Simulation summary

Crystal, Symmetry, Case, experimental value, Theory, Result
Zr2VAs2, P4/nmm, -, -, PBEsol, D_calc 7.30 g cm⁻³; density of states at the Fermi level 0.41 per eV per atom
rock-salt CrN, Fm-3m, -, "density 6.14 g/cm³ (cubic, theoretical), cohesive energy 5.15 eV per atom (rock-salt)", r2SCAN, D_calc 6.17 g cm⁻³; E_compound − E_competing phases -321 meV/atom; cohesion energy 5.00 eV per atom
LiYTe2, I41/amd, -, -, r2SCAN+rVV10, D_calc 5.07 g cm⁻³; E_compound − E_competing phases 26 meV/atom; cohesion energy 4.24 eV per atom
2H-SrNiO3, -, -, -, r2SCAN+U, D_calc 5.44 g cm⁻³; E_compound − E_competing phases 17 meV/atom
TlVO2(SeO3), Pna2_1, -, "density 5.616 g/cm³ (single crystal, calculated from X-ray cell, X-ray diffraction)", r2SCAN, D_calc 5.61 g cm⁻³; E_compound − E_competing phases -17 meV/atom; cohesion energy 4.55 eV per atom
NaLaPo2, Fd-3m, -, -, r2SCAN+rVV10, D_calc 6.61 g cm⁻³; E_compound − E_competing phases -35 meV/atom; cohesion energy 3.94 eV per atom
K2PtS2, Immm, -, -, r2SCAN, D_calc 4.64 g cm⁻³; E_compound − E_competing phases -107 meV/atom; cohesion energy 3.78 eV per atom
Ac2PtAs, R-3m, -, -, r2SCAN, D_calc 9.50 g cm⁻³; E_compound − E_competing phases 112 meV/atom; cohesion energy 5.31 eV per atom; density of states at the Fermi level 0.68 per eV per atom
Ta2Sn2C, R-3m, -, -, PBE, D_calc 10.53 g cm⁻³; E_compound − E_competing phases 141 meV/atom; cohesion energy 6.32 eV per atom; density of states at the Fermi level 0.55 per eV per atom
delafossite AgScO2, R-3m, -, -, r2SCAN, D_calc 5.57 g cm⁻³; E_compound − E_competing phases -32 meV/atom; cohesion energy 5.64 eV per atom
TlBi4O4Cl7, Cc, -, -, HSE06+D3, D_calc 6.89 g cm⁻³
ThTeS, P-62m, -, -, r2SCAN+rVV10, D_calc 8.29 g cm⁻³; E_compound − E_competing phases 72 meV/atom; cohesion energy 5.88 eV per atom
Cd2V2O7, C2/m, -, -, r2SCAN, D_calc 4.71 g cm⁻³; E_compound − E_competing phases -41 meV/atom; cohesion energy 5.02 eV per atom
Pd2Tl, Pnma, -, -, r2SCAN, D_calc 13.30 g cm⁻³; E_compound − E_competing phases 21 meV/atom; cohesion energy 3.67 eV per atom; density of states at the Fermi level 0.41 per eV per atom
HeCu4Al8, Pm-3m, no spin, -, r2SCAN, D_calc 4.07 g cm⁻³; cohesion energy 3.49 eV per atom; density of states at the Fermi level 0.261 per eV per atom
Lu2CdS4, Pnma, no spin, "Lu2CdS4 (spinel, Fd-3m): density 5.91 g/cm³ (calculated from lattice parameters)", r2SCAN+rVV10, D_calc 5.97 g cm⁻³; cohesion energy 5.13 eV per atom
PdS6Cl2, Cmce, -, -, vdW-DF3-opt2, D_calc 3.01 g cm⁻³; E_compound − E_competing phases 31 meV/atom
scheelite-type CaMoO4, -, -, density 4.28 g/cm³ (scheelite), r2SCAN+rVV10, D_calc 4.34 g cm⁻³; E_compound − E_competing phases -207 meV/atom; cohesion energy 6.06 eV per atom
KSiH3, R3m, -, -, r2SCAN, D_calc 1.26 g cm⁻³; cohesion energy 2.66 eV per atom
YOBr, P4/nmm, -, -, r2SCAN+D4, D_calc 4.99 g cm⁻³; E_compound − E_competing phases -98 meV/atom
Rb2CaHf11N16, P-3m1, -, -, r2SCAN, D_calc 8.76 g cm⁻³; E_compound − E_competing phases 26 meV/atom; cohesion energy 6.73 eV per atom
ThCu2P2, P-3m1, -, -, LDA, D_calc 8.19 g cm⁻³; density of states at the Fermi level 0.04 per eV per atom
O3-NaScO2, R-3m, -, -, r2SCAN, D_calc 3.54 g cm⁻³; E_compound − E_competing phases -194 meV/atom
CoAuO2, P6_3/mmc, -, -, r2SCAN+rVV10, D_calc 11.03 g cm⁻³; E_compound − E_competing phases -67 meV/atom; cohesion energy 4.59 eV per atom